Simulation summary

r2SCAN+rVV10 predicts that Rb₂ThSnTe₄ (P2/m) has a VB1–VB2 splitting of 0.65 eV. r2SCAN predicts that AgBiOSe (P4/nmm) has a VB1–VB2 splitting of 0.44 eV.